Simulation summary

Crystal; Space group; Functional; Theoretical minimum vertical band gap [eV]
Pb2SiS4; Ama2, no. 40; DSH; 2.665